compound & symmetry & case & functional & remark & result \\
\hline
AgMgSr$_{6}$ & I4/mmm, no. 139 & - & SOGGA & doubtful: it includes the strain energy of another functional's geometry & ΔE$_{f}$ 0.0 eV atom⁻¹ \\
SnCdPb$_{2}$S$_{4}$ & Pmm2, no. 25 & neutral V$_{\mathrm{S}}$ defect (site 2 of 4), 32-atom supercell & r²SCAN+rVV10+SOC & - & calculated HOMO-LUMO gap 0.035 eV \\
GaZr$_{4}$C$_{2}$ & Cmcm, no. 63 & neutral Zr$_{\mathrm{Ga}}$ defect, 42-atom supercell & r²SCAN+SOC & - & average DOS within approximately ±0.4 eV of the Fermi level 0.464 states/eV per atom \\
ordered GaTe$_{0.5}$Se$_{0.5}$ & C2/m, no. 12 & 2D sheet, number of layers: 1 & MS0 & - & VBM depth below vacuum 5.7 eV \\
ZnBaGe & P6$_{3}$/mmc, no. 194 & - & PBEsol & - & calculated band gap 0.0 eV \\
Ti5Co4Al & P4/mmm & - & PBEsol & - & volume per atom 13 Å^3/atom \\
HfNiGe & F-43m & - & r²SCAN & - & electron effective mass m* 0.65 m0 \\
AlScY$_{2}$O$_{6}$ & R$\bar{3}$, no. 148 & - & MACE-MPA-0 (machine-learned potential) & without LO-TO splitting & maximum zone-center phonon frequency (no LO-TO splitting) 679 1/cm \\
MoTa$_{2}$ & C2/m, no. 12 & W$_{\mathrm{Mo}}$ defect, 1-in-12 replacement & MACE-MPA-0 (machine-learned potential) & - & substitution energy 0.2 eV \\
Ti6PdAu & Pm-3 & neutral Pd vacancy, 32-atom cell & HSE06 & - & average DOS within approximately ±0.4 eV of the Fermi level 0.709 states/eV per atom \\
Fe$_{3}$Cr$_{5}$ & Cmmm, no. 65 & - & r²SCAN & - & magnetization M 0.9 Bohr magnetons per atom \\
AlFe$_{3}$ & Fm$\bar{3}$m, no. 225 & Ru$_{\mathrm{Fe}}$ defect (next to 8 Fe), 1-in-24 replacement & PET-OMat-S (machine-learned potential) & - & substitution energy 0.7 eV \\
CoScGe(10$\bar{1}$0) & P$\bar{6}$2m, no. 189 & film 11.0 angstroms in thickness & LDA & - & average DOS within approximately ±0.2 eV of the Fermi level 0.872 states/eV per atom \\
Rb2SeCl6 & Fm-3m & neutral Rb interstitial, 36-atom cell & HISS & - & calculated HOMO-LUMO gap 1.926 eV; total magnetic moment per cell 1 μB; largest on-site spin moment 0.464 μB \\
Co$_{4}$WTa(10$\bar{1}$0) & P$\bar{3}$m1, no. 164 & film 4.0 angstroms in thickness & AM05 & doubtful: it includes the strain energy of another functional's geometry & γ$_{surf}$ 3.5 J/m² \\
Al$_{2}$PN & P4/mmm, no. 123 & - & HSE06 & - & calculated band gap 0.0 eV \\
LaKSSe(11$\bar{2}$0) & R3m, no. 160 & film 4.3 angstroms in thickness & PBEsol & - & EA 2.0 eV \\
ZnPd$_{6}$Nb & P4/mmm, no. 123 & neutral V$_{\mathrm{Zn}}$ defect, vs. pure elements, 32 atoms/cell & MS1 & doubtful: it includes the strain energy of another functional's geometry & E$_{form}$ 2.7 eV \\
Ba8IrO2 & P-1 & neutral Ba vacancy (11-fold site), 33-atom cell & r²SCAN & - & maximum host-atom displacement Δr$_{max}$ 1.608 Å \\
CaGe$_{4}$O$_{9}$ & C2, no. 5 & - & LAK & doubtful: it includes the strain energy of another functional's geometry & ΔE$_{f}$ -2.2 eV atom⁻¹ \\
Hf$_{4}$S$_{4}$SeTe$_{3}$ & P3m1, no. 156 & Br$_{\mathrm{S}}$ defect (site 2 of 4), 1-in-12 replacement & HSE06+D3(BJ) & - & substitution energy 0.6 eV \\
Zn$_{5}$Mg$_{3}$S$_{5}$Se$_{3}$ & Pm, no. 6 & In$_{\mathrm{Zn}}$ defect (site 4 of 5), 1-in-10 replacement & r²SCAN & - & a-axis length 6.853 Å; lattice constant b 4.000 Å; lattice constant c 13.08 Å; mean distance between the dopant and its 4 nearest neighbours 2.675 Å; volume change per atom 2.192 % \\
ZrMoZn4 & F-43m & neutral Zn vacancy, 24-atom cell, from the pure elements & PBEsol & - & E$_{form}$ 2.0 eV \\
Bi$_{2}$YLa(11$\bar{2}$0) & R$\bar{3}$m, no. 166 & film 9.1 angstroms in thickness & PBEsol & - & average DOS within approximately ±0.2 eV of the Fermi level 0.304 states/eV per atom \\